{"formula": "MgCdS2", "sg": "P3m1", "case": "on the lattice of MgCdSe2", "xc": "HSE06@PBE", "theoretical band gap [eV]": 2.36}